Computed values

SrLaAuTe3 [Pnma, no. 62]; r²SCAN+rVV10; mean Bader basin volume (Sr) 20.8 Å³; mean Bader basin volume (La) 22.6 Å³; mean Bader basin volume (Au) 26.8 Å³; mean Bader basin volume (Te) 40.9 Å³
Ba3YIn4 [P4/mmm, no. 123]; r2SCAN meta-GGA; mean Bader basin volume (Ba) 30.7 Å³; mean Bader basin volume (Y) 19.6 Å³; mean Bader basin volume (In) 42.5 Å³
Ti7Co3 [P63mc, no. 186]; r2SCAN meta-GGA; mean Bader basin volume (Ti) 12.7 Å³; mean Bader basin volume (Co) 21.0 Å³
AgMnOSe [P4/nmm, no. 129]; r2SCAN meta-GGA; mean Bader basin volume (Ag) 18.4 Å³; mean Bader basin volume (Mn) 11.2 Å³; mean Bader basin volume (O) 14.9 Å³; mean Bader basin volume (Se) 31.1 Å³
Sr4AsSe2Cl [I4/mmm, no. 139]; r²SCAN+rVV10; mean Bader basin volume (Sr) 19.9 Å³; mean Bader basin volume (As) 45.4 Å³; mean Bader basin volume (Se) 41.8 Å³; mean Bader basin volume (Cl) 33.8 Å³
Mg4SnS6 [Cc]; r2SCAN meta-GGA; mean Bader basin volume (Mg) 6.5 Å³; mean Bader basin volume (Sn) 17.6 Å³; mean Bader basin volume (S) 35.2 Å³
Ba4Zn3Ga5 [P-6m2]; r2SCAN meta-GGA; mean Bader basin volume (Ba) 30.3 Å³; mean Bader basin volume (Zn) 25.5 Å³; mean Bader basin volume (Ga) 29.3 Å³
Ca4PNSe [Cmcm]; r2SCAN meta-GGA; mean Bader basin volume (Ca) 14.1 Å³; mean Bader basin volume (P) 44.0 Å³; mean Bader basin volume (N) 17.8 Å³; mean Bader basin volume (Se) 41.1 Å³
Y2Pd4Zn3 [Cmce, no. 64]; r2SCAN meta-GGA; mean Bader basin volume (Y) 15.3 Å³; mean Bader basin volume (Pd) 21.3 Å³; mean Bader basin volume (Zn) 14.0 Å³
MgIr2Ge [Fm-3m, no. 225]; r2SCAN meta-GGA; mean Bader basin volume (Mg) 4.5 Å³; mean Bader basin volume (Ir) 20.0 Å³; mean Bader basin volume (Ge) 11.9 Å³
Sr2IrPd3As4 [P-4m2, no. 115]; r2SCAN meta-GGA; mean Bader basin volume (Sr) 17.9 Å³; mean Bader basin volume (Ir) 22.7 Å³; mean Bader basin volume (Pd) 19.6 Å³; mean Bader basin volume (As) 20.0 Å³
NiCu [R-3m, no. 166]; r2SCAN meta-GGA; mean Bader basin volume (Ni) 10.8 Å³; mean Bader basin volume (Cu) 11.0 Å³
BaLaAu2Zn2 [P-3m1, no. 164]; r2SCAN meta-GGA; mean Bader basin volume (Ba) 28.8 Å³; mean Bader basin volume (La) 22.1 Å³; mean Bader basin volume (Au) 31.4 Å³; mean Bader basin volume (Zn) 20.2 Å³
MgZn6Ga6 [P6/mmm, no. 191]; r2SCAN meta-GGA; mean Bader basin volume (Mg) 7.8 Å³; mean Bader basin volume (Zn) 15.0 Å³; mean Bader basin volume (Ga) 19.6 Å³
Nb4PTe4 [Pbam]; r²SCAN+rVV10; mean Bader basin volume (Nb) 14.9 Å³; mean Bader basin volume (P) 14.7 Å³; mean Bader basin volume (Te) 40.0 Å³
TiV3Ga2C2 [P3m1, no. 156]; r2SCAN meta-GGA; mean Bader basin volume (Ti) 9.4 Å³; mean Bader basin volume (V) 9.5 Å³; mean Bader basin volume (Ga) 18.7 Å³; mean Bader basin volume (C) 11.1 Å³